At the HSE06 level, tetragonal Mg2SnSiAs4 (I-4, No. 82) shows an effective mass of electrons of 0.13 m₀.
At the PBEsol level, the (11-20) facet of rhombohedral GaAl4P2As3 (R3m, No. 160) (5.9 Å film) shows an electron affinity of 5.14 eV.
At the r2SCAN+SOC level, tetragonal Sr2Pd4GeBi3 (P-4m2, No. 115) shows a DOS near EF (about ±0.4 eV) of 0.481 states/eV per atom.
At the EAM (force field) level, rhombohedral NiAgCu3 (R3m, No. 160) shows an incompressibility of 118 GPa.
At the r2SCAN level, a neutral missing Zn atom (v(Zn)) in rhombohedral ZnB2CrO6 (R-3, No. 148) (40-atom cell) shows an average outward relaxation of the first-neighbor shell around the defect of 0.164 Å and a max. displacement of host atoms of 0.179 Å.
According to r2SCAN+SOC, P at the Te position (P(Te)) in orthorhombic Cd3HgSe2Te2 (Amm2, No. 38) (1 in 8) (remark: doubtful: it includes the strain energy of another functional's geometry) has a substitutional energy of 1.47 eV.
At the HSE06 level, the (11-20) facet of hexagonal Mg3Ga (P-6m2, No. 187) (4.8 Å film) shows a work function φ of 3.44 eV.
According to PBEsol, the (11-20) surface of Mo2C (R-3m) (8.9 Å film) has a DOS near EF (about ±0.2 eV) of 0.824 states/eV per atom.
At the r2SCAN level, trigonal Zr2Ti3NbN6 (P3m1, No. 156) shows an a of 3.096 Å and a unit-cell parameter c of 15.24 Å.
At the r2SCAN level, a neutral missing B atom (v(B)) in orthorhombic uranium borocarbide (UBC) (Cmcm, No. 63) (24-atom cell) shows a DOS near EF (about ±0.4 eV) of 1.329 states/eV per atom.
At the N12 level, the (001) facet of cubic Au4Al (P213, No. 198) (10.4 Å film) shows a DOS near EF (about ±0.2 eV) of 0.293 states/eV per atom.
According to r2SCAN, the neutral O interstitial (O(i)) in tetragonal Ir2ZnGa (P4/mmm, No. 123) (32-atom cell, from the pure elements) has an E_form of 1.75 eV.